{"compound": "bare Ru(0001)", "system": "(cyclopentadienyl)tris(dimethylamido)hafnium adsorbed on a full inhibitor layer of bis(dimethylamino)dimethylsilane (bound by SiMe2(NMe2)2 → SiC6H17N2* + ½ H2; 1.9 per nm²), 1.57 nm² cell", "method": "transition-state theory on rev-vdW-DF2//r2SCAN+rVV10", "remark": "not checked against measurements; with estimated vibrations", "log10 of the rate constant of molecular desorption in s⁻¹ (150 °C)": 12.6}
{"compound": "P21/c Hf0.25Zr0.75O2 with 3.12% of the cations replaced by Ca, charge-balanced by O vacancies at 1.56% site concentration", "system": "stress-free, one quasi-random Zr24Hf7CaO63 cell", "method": "PBEsol", "remark": "not checked against measurements", "theoretical band gap (counting any defect levels) [eV]": 3.63}
{"compound": "reduced-density amorphous InGaZnO4 (ρ = 5.24 g cm⁻³)", "system": "Zn atom (bonded to 5 O; 2.88 Å from the defect) at interstitial H (charge +1; as a hydroxyl; nearest metals Ga at 2.4 Å, Zn at 2.7 Å, Zn at 2.9 Å, Zn at 2.9 Å and Ga at 3.1 Å)", "method": "r2SCAN", "remark": "such values missed their lab check; a learned potential made the glass", "quadrupole coupling C_Q of ⁶⁷Zn [MHz]": 26.7, "field-gradient asymmetry η": 0.56}
{"compound": "bare Ru(0001) as against amorphous HfO2 with 6.7 × 10¹⁴ OH/cm²", "system": "initial uptake of HfCl4 after the inhibitor 3-hexyne (100 Pa; a full layer wherever it stays), precursor at 10 Pa", "method": "transition-state theory on r2SCAN+rVV10 (no better than guessing on published processes)", "remark": "this method missed its lab check on sticking probabilities; first steps on ideal surfaces, not a film's selectivity; one patch of a glass that a learned potential made; the limits are for a further step that takes 1 s or no time; this approach missed its lab check on selectivity; uptake on HfO2 may be too high; uptake on Ru(0001) is rough", "lower limit of log10 of the uptake rate on Ru(0001) over that on HfO2 (150 °C)": -20.5, "lower limit of log10 of the uptake rate on Ru(0001) over that on HfO2 (250 °C)": -19.8, "lower limit of log10 of the uptake rate on Ru(0001) over that on HfO2 (350 °C)": -19.4, "upper limit of log10 of the uptake rate on Ru(0001) over that on HfO2 (150 °C)": -11.4, "upper limit of log10 of the uptake rate on Ru(0001) over that on HfO2 (250 °C)": -10.1, "upper limit of log10 of the uptake rate on Ru(0001) over that on HfO2 (350 °C)": -9.2}
{"compound": "gas-phase dissociative ionization e⁻ + BCl3(NHMe2) → BCl3 + HNMe2⁺ + 2 e⁻", "method": "r2SCAN-D4//ωB97X-D3(BJ)", "remark": "not checked against measurements", "thermochemical threshold energy at 0 K [eV]": 9.24}
{"compound": "TiSi2", "space_group": "Fddd", "system": "interstitial Nb", "method": "optB86b-vdW on r2SCAN geometries", "remark": "not checked against measurements; a lower, disordered structure isn't counted; it pushes an atom of Ti off its site", "solution energy (against bulk Nb) [eV]": 2.60}
{"compound": "substitutional defect Si_W in an unsupported 2H-WSe2 sheet one monolayer thick", "method": "r2SCAN+rVV10 with spin–orbit coupling", "remark": "such values missed their lab check", "transition level above valence band (-1/-2) [eV]": 1.59, "transition level below conduction band (-1/-2) [eV]": -0.18, "transition level relative to the vacuum level (-1/-2) [eV]": -3.50}
{"compound": "ordered Ge0.25Si0.75", "space_group": "P-4m2, tetragonal", "system": "Si-site Nb, an ordered alloy, on the 2g site with 2 Si + 2 Ge neighbours at a mean 2.38 Å, with the pure elements as reservoirs", "method": "rev-vdW-DF2 with HSE06 band edges", "remark": "not checked against measurements", "formation energy with Fermi level in mid gap [eV]": 2.89, "most stable charge with Fermi level in mid gap [e]": 1}
{"compound": "a-InGaZnO (In:Ga:Zn = 2:1:1)", "system": "O atom (bonded to 2 In and 1 Ga; 3.08 Å from the defect) at interstitial H (charge -1; as H on metal; nearest metals In at 1.9 Å, In at 2.0 Å, Ga at 3.2 Å, Ga at 3.3 Å and In at 3.3 Å)", "method": "r2SCAN", "remark": "not checked against measurements; a learned potential made the glass; usually not the lowest form at this charge; without the cell's charged background, about 0.2 eV higher per unit of positive charge; with the core hole its sign may differ", "initial-state O 1s binding-energy shift (relative to its element's mean in the defect-free film) [eV]": 0.38, "initial-state O 1s binding-energy shift (relative to the same atom without the defect) [eV]": -0.06}
{"compound": "amorphous Al2O3 with 7.2 OH per nm²", "system": "MoCl5 adsorbed on a full inhibitor layer of butyltrihydroxysilane (bound by Si(nBu)(OH)3 + OH* → SiC4H11O3* + H2O; 3.6 per nm²), less one molecule per cell,, 1.11 nm² cell", "method": "optB88-vdW//r2SCAN+rVV10", "remark": "not checked against measurements; includes a rearrangement of the surface; one patch of a glass that a learned potential made; the reference layer relaxed to a lower form; the slab has a lower form", "molecular adsorption energy (negative if bound) [eV]": -1.41}
{"compound": "bare, unpassivated (110) RuAl", "system": "Cl atom (bonded to H, and to Ru of the surface) of intact adsorbed HCl, coverage 1.00 per nm²", "method": "PBEsol ΔSCF on r2SCAN+rVV10 geometries", "remark": "its lab check passed, but had no case like this; at best metastable, as a reacted form is lower", "core-level Cl 2p3/2 binding energy (from the Fermi level, calibrated to one measured line) [eV]": 200.63}
{"compound": "S at the Σ3 [1-10] symmetric tilt grain boundary with (111) boundary plane in bcc Mo", "system": "interstitial, 5.82 solute atoms per nm²", "method": "LAK + Landauer transport", "remark": "the same calculation in r2SCAN missed its lab check on pure metals' clean boundaries; the solute changed the boundary's structure; may not be converged", "specific resistance added to the clean boundary's [fΩ m²]": 0.6, "specific resistance [fΩ m²]": 1.41, "mean electron reflection probability [%]": 62.1, "Landauer conductance per area [×10¹⁵ S/m²]": 0.4409}